When tetragonal Ni₄Rh₃ (I4/mmm, tetragonal) is calculated with r²SCAN (remark: doubtful), the volume is 12.2 Å³/atom.
We ran r²SCAN on orthorhombic Ag₃Hf₂Pt₂Sc (Amm2, orthorhombic) and found that its volume is 18.9 Å³/atom.